Computed values

DFT (PBEsol) run on α-cristobalite SiO2(101) with 4.9 single silanols per nm², band of the C-C stretch of CH bonded to two C and Mg (mixed with the bend of CH bonded to two C and Mg; the higher in wavenumber of 2 such; 2 modes per cell) at the reacting site after the step O-SiMe3* + MgCp2 → O-Mg(C5H5)* + Si(C5H5)Me3 (earlier: SiMe3(NMe2) binds at O-H and loses NMe2 as HNMe2), 1.6 nm² cell (remark: not checked against measurements; the product may have lower forms) finished: absolute IR intensity A per cell (E-field perpendicular to the surface) = 0.1 km/mol
rev-vdW-DF2 run on H/Si(110) (H-capped everywhere but the reacting site), band of the Si-N stretch of NH2 bonded to Si (one mode per cell) at the reacting site after the step NH3(g) → NH2* + H* (at two bonded surface atoms (bare Si and bare Si)), 1.3 nm² cell (remark: not checked against measurements; the product may have lower forms) finished: absolute IR intensity A per cell (E-field perpendicular to the surface) = 7.3 km/mol